{"formula": "zinc-blende gallium arsenide", "sg": "No. 216", "case": "Ga on the As site paired with C replacing As (Ga_As–C_As), charge 0, spin 1/2, about Cs symmetry, nucleus: As with 4 Ga at 2.46 to 2.48 Å, 3.79 Å from the atom with the most spin, mean of 2 alike", "xc": "DD-PBE0 on HSE06 geometries", "remark": "probably depends on the cell's size", "C_Q(⁷⁵As) [MHz]": 28.1, "local spin population from Voronoi analysis [electrons]": 0.027}